BiGaO3 in Cm, -1% biaxial strain in the (001) plane
functional: HSE06
average volume per atom: 13.0 Å^3/atom

Sb3Al2N5 in I-4m2
functional: AM05
remark: doubtful: it includes the strain energy of another functional's geometry
E$_{f}$: -0.01 eV atom⁻¹

V$_{3}$Mo$_{2}$Pd in P4/mmm, #123
functional: GGA-PBEsol
lowest q = 0 optical phonon frequency ν$_{opt}$ (minus sign if imaginary): 81.54 cm-1

Sc$_{2}$GaN$_{3}$ in C2/m, #12
functional: HSE06
calculated minimum direct energy gap: 2.180 eV

AlSiTe in R$\bar{3}$m, #166
functional: HSE06
calculated band gap: 1.49 eV

KCdYF$_{6}$ in P312, #149
functional: PET-MAD-S 1.6 (machine-learned potential)
elastic constant C$_{44}$: 13.39 GPa
isotropic Poisson ratio (VRH): 0.326
isotropic aggregate V$_{P}$: 3.438 km s⁻¹
polycrystalline transverse sound velocity: 1.748 km s⁻¹
Debye temperature (elastic): 221.2 K

In$_{2}$B$_{4}$As$_{3}$Sb$_{3}$ in P3m1, #156
functional: r2SCAN+SOC
remark: doubtful: so small a gap may close between the k-points
calculated band gap: 0.05 eV

PNS in I2$_{1}$2$_{1}$2$_{1}$, #24
functional: LDA
remark: without LO-TO splitting
highest phonon wavenumber at q = 0 (without LO–TO splitting): 1117 cm-1